Calculated properties

With HSE06, we obtain for the Zr-Nb pair (Zr_Hf–Nb_Hf) in baddeleyite-type hafnium oxide (charge -1, spin 1, about C1 symmetry, nucleus: Hf with 7 O at 2.06 to 2.25 Å, 3.39 Å from the atom with the most spin) (remark: hardly checked against measurements for such a metal; the isotropic part lacks core polarization) a ¹⁷⁷Hf Fermi contact hyperfine interaction of 6.14 MHz and a ¹⁷⁷Hf dipolar HFC A_dip (A∥ = A_iso + 2A_dip) of -0.16 MHz.